{"compound": "Al4Mo2Yb", "space_group": "I4/mmm, #139", "method": "r2SCAN", "mean interband ε2 from 800 to 2500 nm": 33}
{"compound": "Al2Zr3Sc", "space_group": "Pnma, #62", "method": "r2SCAN", "unscreened plasma energy of free electrons [eV]": 2.10, "least unscreened plasma energy over polarisations [eV]": 1.45, "lowest plasmon [eV]": 15.49, "plasmonic quality −ε1/ε2 at 633 nm": 0.07, "sunlight absorbed by an opaque piece [%]": 41, "daylight through a 10 nm film [%]": 21}
{"compound": "Mn5AgI12", "space_group": "C2/m, #12", "method": "r2SCAN+U+rVV10", "field gradient Vzz (Ag) [×10²¹ V/m²]": 2.34, "field gradient's asymmetry (Ag)": 0.03}
{"compound": "GaCrY2C", "space_group": "P4/mmm, #123", "method": "r2SCAN", "calculated band gap [eV]": 0.0}
{"compound": "Nb2Ti3C4", "space_group": "C2/m, #12", "method": "r2SCAN", "interband ε2 (3 eV)": 15, "interband ε2 (5 eV)": 10}
{"compound": "CaSb3", "space_group": "C2/m, #12", "method": "r2SCAN+rVV10", "mean Bader charge (Ca) [e]": 1.42, "mean Bader charge (Sb) [e]": -0.47}
{"compound": "Ba2Pt4Zn3Sn", "space_group": "P-4m2", "method": "r2SCAN", "electrons per atom (filled shells, Ba 5p)": 6.0, "band centre from the Fermi level (filled shells, Ba 5p) [eV]": -13.29, "electrons per atom (filled shells, Pt 5d)": 9.3, "band centre from the Fermi level (filled shells, Pt 5d) [eV]": -3.05, "electrons per atom (filled shells, Zn 3d)": 10, "band centre from the Fermi level (filled shells, Zn 3d) [eV]": -7.21}
{"compound": "ordered TlI0.25Cl0.75", "space_group": "Cmmm, #65", "method": "r2SCAN+rVV10", "mean electron mass [m_e]": 0.37}